Crystal, System, Theory, Remark, Gibbs free energy barrier at 25 °C (largest rise from the reactants or any preceding minimum) [kJ/mol], "log₁₀(k_TST/s⁻¹) per bond (25 °C, [etchant] = 1 M)"
Si–Si bond-breaking reaction in H2O solution between the F⁻ anion and an edge SiH₂-Si unit of the H-saturated Si10 cage representing a silicon (100) facet, "3 more waters included explicitly, 1 mol dm⁻³ etchant, proceeds directly with no adduct", ωB97M-V/C-PCM//B3LYP-D4, this method missed its lab check, 88.7, -2.8
aqueous cleavage of the Ge-Ge bond of GeH3-GeH3 (a cluster model of germanium) by OH⁻, "3 more waters included explicitly, 1 mol dm⁻³ etchant, proceeds directly with no adduct", ωB97M-V/C-PCM//B3LYP-D4, this method missed its lab check; ωB97M-V's barriers for Ge and SiGe are far above those from measured etch rates, 92.6, -3.4